Task: estimate the r²SCAN result for an In atom (neighbours O at 1.99, 2.05, 2.09 and 2.11 Å; nearest metal In at 3.21 Å; 3.85 Å from the defect) at interstitial H (charge +1; as a hydroxyl; nearest metals Ga at 2.4 Å, In at 2.7 Å, Ga at 3.3 Å, Zn at 3.5 Å and Ga at 3.7 Å) in InGaZnO4 in a low-density amorphous state at 4.75 g/cm³ (remark: such values missed their lab check, which had only other elements; a learned potential made the glass).
Answer: ¹¹⁵In nuclear quadrupole coupling constant (C_Q) -318 MHz and asymmetry parameter η of the electric field gradient tensor 0.71